Simulation summary

Sn$_{2}$Ge$_{3}$S$_{2}$Se$_{3}$ (space group Cm), Li on the Ge site (Li$_{Ge}$) (site 1 of 3), substituted fraction x = 1/9 by PET-MAD-S 1.6 (machine-learned potential) => ΔE$_{sub}$ -2.4 eV
Hf2IrNi3Si4 (space group P-4m2), Al substituting for Ni (8-fold site), 1 in 12 by DFT-PBEsol => average DOS within approximately ±0.4 eV of the Fermi level 0.364 states/eV per atom
HgPb$_{2}$Br$_{4}$(110) surface (space group C2/m), thickness t = 4.2 Å by HSEsol (remark: doubtful: it includes the strain energy of another functional's geometry) => γ$_{surf}$ 0.1 J/m^2
CuIn$_{4}$AlO$_{8}$ (space group F$\bar{4}$3m), neutral H interstitial defect (H$_{i}$), cell size N$_{atoms}$ = 28 by DFT-PBEsol => average DOS within approximately ±0.4 eV of the Fermi level 0.217 states/eV per atom, net spin magnetization integrated over the cell 0.000 Bohr magnetons, max. atomic spin moment m$_{s}$ 0.000 Bohr magnetons
V$_{5}$O$_{12}$ (space group P1), Ti on the vanadium site (Ti$_{V}$) (site 5 of 5), dopant: Ti, 10% by r2SCAN+D3(BJ)-ATM => net spin magnetization integrated over the cell 1 Bohr magnetons, max. atomic spin moment m$_{s}$ 0.619 Bohr magnetons
Mg$_{3}$YCu$_{8}$ (space group Cm), neutral Cu vacancy (V$_{Cu}$) (site 4 of 4), 36-atom cell, μ$_{i}$ = μ$_{i}$(pure element) by r2SCAN+SOC (remark: doubtful: it includes the strain energy of another functional's geometry) => formation energy 1.3 eV
WGe$_{2}$ (space group I4/mmm), Mg on the Ge site (Mg$_{Ge}$), substituted fraction x = 1/18 by hybrid DFT (HSE06) => ΔE$_{sub}$ 0.3 eV
TaSn3S2Se6 (space group P2/m), sheet, 1 layer by DFT (LDA) (remark: doubtful: it includes the strain energy of another functional's geometry) => ΔH$_{f}$ -0.4 eV atom⁻¹
Na$_{4}$NiPtSe$_{4}$ (space group Cm) by DFT (LDA) => alloy formation enthalpy from the Cmc21 parent compounds Na$_{2}$PtSe$_{2}$ and Na$_{2}$NiSe$_{2}$ 7.304 meV/atom
beta-ZrSi, Sn on the Si site (Sn$_{Si}$), substituted fraction x = 1/12 by hybrid DFT (HSE06) => ΔE$_{sub}$ 1.6 eV
NaCl-type CeO by hybrid DFT (HSE06) => average DOS within approximately ±0.2 eV of the Fermi level 0.370 states/eV per atom, mean Fermi velocity ⟨v$_{F}$⟩ 2.785 10⁵ m/s
Al$_{5}$PAsSb$_{3}$(11$\bar{2}$0) surface (space group R3m), thickness t = 6.3 Å by mTASK => IP 5.3 eV